{"formula": "rhombohedral thallium niobium sulfide (TlNb2S4)", "sg": "R-3m", "case": "no spin", "xc": "r2SCAN+rVV10", "energy of formation [eV/atom]": -1.12}
{"formula": "cubic yttrium tantalum carbide (YTa26C27)", "sg": "Fm-3m", "xc": "r²SCAN", "energy of formation [eV/atom]": -0.68}
{"formula": "orthorhombic Sc4Zr2Ti3Al19 intermetallic", "sg": "Pmmm", "xc": "r²SCAN", "energy of formation [eV/atom]": -0.46}
{"formula": "triclinic Cu11Hg6CdSn5BTe24", "sg": "P1", "xc": "HSEsol", "energy of formation [eV/atom]": -0.23}
{"formula": "cubic lanthanum gold antimonide (La3Au3Sb4)", "sg": "I-43d", "xc": "r2SCAN+rVV10", "energy of formation [eV/atom]": -1.09}
{"formula": "hexagonal titanium tantalum nitride (TiTaN2)", "sg": "P-6m2", "xc": "r²SCAN", "energy of formation [eV/atom]": -1.49}
{"formula": "MgZr12CdC6Te4", "sg": "P-6", "xc": "r²SCAN", "energy of formation [eV/atom]": -0.88}
{"formula": "cubic silver indium selenide (AgIn5Se8)", "sg": "F-43m", "xc": "r2SCAN+rVV10", "energy of formation [eV/atom]": -0.63}
{"formula": "monoclinic calcium manganese beryllium arsenide (Ca7Mn16BeAs16)", "sg": "Cm", "xc": "HSE", "energy of formation [eV/atom]": -0.83}
{"formula": "monoclinic Y4ON", "sg": "P21/m", "xc": "revTPSS", "energy of formation [eV/atom]": -1.60}
{"formula": "tetragonal lanthanum aluminum nitride (La4AlN3)", "sg": "P4mm", "xc": "r²SCAN", "energy of formation [eV/atom]": -1.25}
{"formula": "orthorhombic Rb2MgSiS4", "sg": "Fddd", "xc": "HSE", "energy of formation [eV/atom]": -1.33}